Simulation summary

* atomic O adsorbed on Si-terminated tetragonal MoSi2(112) precovered with 7.3 O per nm², 1.24 nm² cell: rev-vdW-DF2 (remark: the surface itself rearranges; the layer rearranges into a lower form than its reference; the layer has a lower arrangement that the search missed; may include a further rebuilding of the surface) net Bader charge of the adsorbate -1.64 e, change in work function due to adsorption 0.13 eV, highest harmonic vibrational frequency of the adsorbate 624 cm⁻¹
* amorphous WO3 with an OH density of 4.1 nm⁻², as a model of native W oxide, reaction MoCl5 → MoCl4* + Cl* at a full inhibitor layer of bis(dimethylamino)dimethylsilane (bound by SiMe2(NMe2)2 + 2 H* → SiC4H13N* + C2H7N; 2.0 per nm²), less one molecule per cell,, 1.46 nm² cell: r2SCAN+rVV10 (remark: not checked against measurements; an unconfirmed saddle; one patch of a glass that a learned potential made) transition-state level, with the zero of energy at the separated reactants -0.90 eV, transition-state energy relative to the adsorbed state 0.96 eV, ΔE_TS, inhibited minus uninhibited surface, each at its best site -0.17 eV
* am-InGaZnO4, Zn atom (bonded to 4 O; 2.98 Å from the defect) at an O vacancy holding one H (charge +1; as H on metal; the missing O was bonded to 1 In, 1 Ga and 1 Zn; nearest metals Ga at 1.7 Å, Zn at 2.1 Å, In at 2.3 Å, Zn at 2.8 Å and Zn at 3.0 Å): r2SCAN (remark: not checked against measurements; a learned potential made the glass; without the cell's charged background, about 0.2 eV higher per unit of positive charge; with the core hole its sign may differ) Zn 1s binding energy shift without final-state effects, relative to the Zn average in the defect-free film -0.31 eV, Zn 1s binding energy shift without final-state effects, relative to the same atom in the absence of the defect 0.17 eV
* cubic Al3Sc (space group No. 221), off-center Rh on the Sc site: RPBE (remark: not checked against measurements) ΔE_f relative to the most stable Rh site (Al-rich limit set by E_f = 0 for a native defect) 0.00 eV, ΔE_f relative to the most stable Rh site (Sc-rich limit set by E_f = 0 for a native defect) 2.72 eV, ΔE_f relative to the most stable Rh site (midpoint chemical potentials) 1.24 eV
* alpha-quartz SiO2 (space group No. 154), Va_O–S_O center, net spin 1 μB at charge +1 and 0 μB at charge 0, in a metastable form at charge +1: HSE06 (remark: one charge is never the lowest (negative U); such values missed their lab check) energy released on relaxing charge state +1 from the equilibrium geometry of charge state 0 to its own 1.00 eV, dimensionless Huang–Rhys coupling constant S for the defect relaxing in charge state +1 from its charge 0 geometry 20, effective phonon energy ħΩ in charge state +1, along the +1/0 configuration coordinate 39 meV, energy released on relaxing charge state 0 from the equilibrium geometry of charge state +1 to its own 1.09 eV, dimensionless Huang–Rhys coupling constant S for the defect relaxing in charge state 0 from its charge +1 geometry 20, effective phonon energy ħΩ in charge state 0, along the +1/0 configuration coordinate 44 meV
* gas-phase dissociation SnMe(NH2) → SnMe + NH2: PBE0-D3(BJ)//ωB97X-D3(BJ) (remark: not checked against measurements) dissociation energy at 0 K 3.15 eV
* Ni/Cu(111) surface alloy with 0.25 ML Ni in the top layer: RPBE (remark: the added element's arrangement is assumed) vacuum work function 4.66 eV
* Si2N2O (space group Cmc21), B on Si's site next to a vacancy of O, charge +1, atom: Si with 3 N at 1.65 Å, 2.2 Å from the defect: r2SCAN (remark: the vacancy's electrons may be shared out unevenly) Si Bader charge q (ground state) 2.95 e, Δq_Bader(Si) relative to the pristine bulk -0.18 e
* O vacancy with added N near the amorphous Al2O3/amorphous InGa3Zn2O8 interface, 0.7 Å into the amorphous Al2O3 from interface 1: HSE06 (remark: one site in one model; not checked against measurements) energy required to remove the N atom to a free neutral atom at fixed defect charge 0 6.11 eV
* regular silicon-oxygen bond near the interface of amorphous SiO2 on amorphous InGaZnO4, 0.4 Å into the amorphous InGaZnO4 from interface 1, total charge 0, reaction: among the atoms of Si-O + a free H atom, a step that breaks In-O, In-O and Zn-O and forms In-O, Zn-O, Zn-O and O-H: HSE06 (remark: one path at one site in one model; not checked against measurements) energy of the initial state relative to the neutral site alone and a free H atom 0.50 eV
* the gas-phase dissociative electron attachment e⁻ + SiHF2 → SiF2⁻ + H: B2GP-PLYP-D3(BJ)//ωB97X-D3(BJ) (remark: not checked against measurements) thermochemical reaction threshold ΔE(0 K) 1.48 eV
* beta-Ga2O3 (space group No. 12), Mn_Ga, on the Ga site with 6 O neighbours at a mean 2.00 Å, net spin 3 μB at charge +1 and 4 μB at charge 0: HSE06 + one-dimensional multiphonon theory (remark: from an extrapolated curve; other routes probably dominate; depends on where the coupling is taken; such values missed their lab check badly, and real capture can be far faster) electron capture cross-section σ_n at 300 K via direct multiphonon emission, defect charge q = +1 before capture 1.2e-15 cm², electron capture cross-section σ_n at 150 K via direct multiphonon emission, defect charge q = +1 before capture 1.6e-15 cm², electron capture cross-section σ_n at 450 K via direct multiphonon emission, defect charge q = +1 before capture 1.3e-15 cm², electron capture coefficient C_n at 300 K by direct multiphonon capture, initial charge state +1 2.8e-08 cm³/s, activation energy of the electron capture cross-section near 300 K, charge state +1 0.00 eV
* gas-phase reaction SnH2(NH2Me) → SnH2 + MeNH2: a collision-limit estimate on ωB97M-V//PBE0-D3(BJ) (remark: not checked against measurements) log₁₀ of the upper-bound high-pressure-limit rate coefficient in s⁻¹ at 200 °C 6.6, log₁₀ of the upper-bound high-pressure-limit rate coefficient in s⁻¹ at 300 °C 8.4, log₁₀ of the upper-bound high-pressure-limit rate coefficient in s⁻¹ at 400 °C 9.6
* gaseous Hf(NMe2)(OMe), name: (dimethylamido)(methoxo)hafnium: ωB97M-V//ωB97X-D3(BJ) (remark: not checked against measurements; more diffuse functions might bind the anion more) EA_ad 0.03 eV, anion vertical detachment energy 0.18 eV
* short-circuited capacitor of orthorhombic Pca2_1 HfO2(001) with TaN(001) electrodes, 8 cation planes thick, rock-salt TaN strained to fit the film, abrupt single-domain model, polarization counted from cubic fluorite: r2SCAN+rVV10 (remark: not checked against measurements) minimum principal strain of the electrode matched to the film (tensile positive) 2.2 %, first principal strain ε_1 of the electrode lattice-matched to the film (tension positive) 6.4 %
* the gas-phase dissociative electron attachment e⁻ + W(CO)4(PF3) → W(CO)3(PF3)⁻ + CO: r2SCAN-D4//ωB97X-D3(BJ) (remark: not checked against measurements) thermochemical reaction threshold ΔE(0 K) -0.14 eV
* Al6 cluster adsorbed on the bare TiN(111) surface with Ti termination, unreacted with the surface: r2SCAN+rVV10 (remark: this method missed its lab check; a larger cell may hold a lower, longer shape; the slab's magnetism may be an artefact) energy of the heaped or upright form less the flat-lying form 1.16 eV
* Mo(110), with half a layer of O in threefold hollows (2×1), after adsorbing 14.3 Cl per nm², removal of one surface atom as MoO2Cl2(g), 1.12 nm² cell: r2SCAN+rVV10 (remark: not checked against measurements; a rebuilt layer, which a real surface needn't reach; an upper bound) energy of removal at the most favourable site found, using surface ligands where any are needed 3.08 eV
* bare RuAl(110), O atom (bonded to Ru, and to Al and 2 Ru of the surface; one of 4 alike) of intact adsorbed RuO4, coverage 1.00 per nm²: r2SCAN ΔSCF on r2SCAN+rVV10 geometries (remark: its lab check passed, but had no case like this; partly dissociated, with a bond stretched by over 18%; at best metastable, as a reacted form is lower) binding energy of the O 1s photoemission line (zero at the Fermi level, calibrated using one measured line) 530.11 eV
* amorphous 5:1:3 indium-gallium-zinc oxide, O atom (neighbours Zn at 2.03 Å (which has 4 O), Zn at 2.06 Å (4 O), In at 2.24 Å (5 O), In at 2.26 Å (5 O); 2.94 Å from the defect) at an O vacancy (charge +1; the missing O was bonded to 4 In; nearest metals In at 2.0 Å, In at 2.0 Å, In at 2.3 Å, In at 3.6 Å and In at 3.7 Å): HSE06 on r2SCAN geometries (remark: not checked against measurements; a learned potential made the glass; it may ionize in a larger cell; this form is never the stable one in HSE06) oxygen-17 isotropic hyperfine coupling (HFC) -34.6 MHz, ¹⁷O hyperfine principal value (smallest in magnitude) -27.7 MHz, intermediate-magnitude principal value of the ¹⁷O hyperfine tensor -27.9 MHz, ¹⁷O HFC tensor principal value of greatest magnitude -48.2 MHz
* a C dangling bond (backed by three Si) near the interface of SiO2 on 4H-SiC(11-20), 0.9 Å into the 4H-SiC from interface 2: HISS (remark: one site in one model; the same calculation in HSE06 failed its lab check) effective electron correlation energy, U_eff, of the defect in charge state 0 2.43 eV
* reaction 3/2 [RhCl(CO)2]2(g) + 11/2 SiH3N(CH3)2(g) → Rh3Si4(s) + 11/2 CH3NCH2(g) + 3/2 SiCl2(g) + 6 CO(g) + 11 H2(g): ωB97M-V with measured sublimation enthalpies and rev-vdW-DF2's formation energy of the solid (remark: this method missed its lab check) 298 K reaction enthalpy 3.72 eV
* rhombohedral YOF (space group No. 166), Mo_Y: r2SCAN QTAIM charge of the Mo atom with the defect in the -3 charge state 0.58 e
* Ni (space group Fm-3m), Zr on Ni's site: PBEsol (remark: the same calculation in RPBE missed its lab check) Ω_rel 9.1 Å3, slope of the defect formation energy versus biaxial strain in the (111) plane (tensile positive) -183 meV/%, formation energy change per unit tensile strain under [100] uniaxial stress -36 meV/%
* t-phase ZrO2 (P42/nmc) with 6.25% Al (cation-site basis) and 1.56% compensating O vacancies (O-site basis), clamped to the polar phase's (001) plane at -2% biaxial strain, in its own lowest orientation, one quasi-random Zr30Al2O63 cell: LDA (remark: the same calculation in r2SCAN+rVV10 missed its lab check) mean static dielectric constant at fixed strain 32.4, zero-frequency out-of-plane permittivity, strain-clamped, with in-plane fourfold axis 37.5, lowest principal static dielectric constant at constant strain 21.8, intermediate principal clamped static permittivity ε^S 36.9, ε_max^S (static, largest principal value) 38.3
* bixbyite In2O3, O_i–Sn_In center, charge -1, on the In site with 6 O at 2.13 to 2.23 Å, atom: In with 7 O at 2.15 to 2.52 Å, 2.2 Å from the defect: r2SCAN ΔSCF (remark: such values missed their lab check, which had only other elements) In 3d XPS chemical shift vs. the equivalent site in the defect-free crystal -0.57 eV, In 3d BE shift referenced to the mean over In sites in the pristine host -0.56 eV, In 3d initial-state CLS vs. the equivalent site in defect-free bulk -0.57 eV, core-hole screening component of the indium 3d XPS chemical shift vs. the same crystallographic site in the defect-free crystal 0.00 eV
* a parallel bilayer of CdI2-type CaCl2 on InSe with its upper layer shifted 7/12 of the cell's long diagonal from AbbA AbC stacking, sites lettered from the bottom, anions in capitals, strained to a common lattice, AbbA BcA is at 1/3: r2SCAN+rVV10 (remark: not checked against measurements) ΔE relative to the AbbA BcA configuration 6.66 meV per unit cell, interlayer separation measured between the facing planes of atoms 3.149 Å, electrostatic potential offset between vacuum plateaus (top minus bottom) 52.6 mV
* 5-atom In cluster on Ru(0001), with a full layer of H in fcc hollows, lowest form found, unreacted with the surface: RPBE (remark: the same calculation in r2SCAN+rVV10 missed its lab check; a larger cell may hold a lower, longer shape) E_b/n relative to isolated adatoms (positive = attractive) -0.06 eV, ΔE for detaching one adatom to infinite separation on the surface -0.10 eV, E_b/n relative to isolated gas-phase atoms (positive = bound) 1.84 eV, E_3 + E_2 − E_N (adsorbed clusters, N the total number of atoms) -0.11 eV
* Mo native oxide, modeled as a-MoO3 with 4.1 OH/nm², reaction O-H* + HfCl4 → O-HfCl3* + HCl at a full inhibitor layer of acetic acid (bound by AcOH + OH* → C2H3O2* + H2O; 4.1 per nm²), less one molecule per cell,, 1.46 nm² cell, gas at 10 Pa: transition-state theory on optB88-vdW//r2SCAN+rVV10 (remark: not checked against measurements; a structure isn't fully relaxed; from a constrained structure, not a true saddle; one patch of a glass that a learned potential made; the reference layer relaxed to a lower form; the true top may be higher; with estimated vibrations) log10 of net reaction events per site per second at 150 °C, disregarding competing reactions 4.2, log10 of net reaction events per site per second at 250 °C, disregarding competing reactions 4.1, log10 of net reaction events per site per second at 350 °C, disregarding competing reactions 4.1
* Ge dissolved interstitially in amorphous silicon nitride SiN:H with 20% H, charge +4, Fermi level at mid-gap, mean over cells' lowest sites: r2SCAN+rVV10 on r2SCAN geometries (remark: not checked against measurements; the glass is a bond-switching model; the guest binds to a flaw of the glass in some cells) solution energy referenced to bulk Ge 8.54 eV, solution energy referenced to the isolated Ge atom 4.48 eV
* a-Si3N4 with an areal density of 4.3 per nm² for NH2 and 4.3 per nm² for NH, dichlorobis(cyclopentadienyl)hafnium adsorbed, 1.16 nm² cell: transition-state theory on ωB97M-V//r2SCAN+rVV10 (remark: not checked against measurements; one patch of a glass that a learned potential made; the reference surface relaxed to a lower form; the slab has a lower form) activation energy for molecular desorption from the Arrhenius equation at 250 °C 0.97 eV, log10 of the rate coefficient for molecular desorption in s⁻¹ at 150 °C 6.2, log10 of the rate coefficient for molecular desorption in s⁻¹ at 250 °C 8.4, log10 of the rate coefficient for molecular desorption in s⁻¹ at 350 °C 9.9, log10 of the rate coefficient for molecular desorption in s⁻¹ at 450 °C 11.0
* initially bare Al(110), after adsorbing 13.3 S per nm², 0.90 nm² cell: r2SCAN+rVV10 (remark: a rebuilt layer, which a real surface needn't reach; from a provisional projection) average S-Al ICOHP for added S bonded to 3 Al (at least one of them more than 0.6 Å above the S) -4.66 eV, avg. S-Al ICOBI bond order (added S bonded to 3 Al, ≥1 of them over 0.6 Å above it) 0.65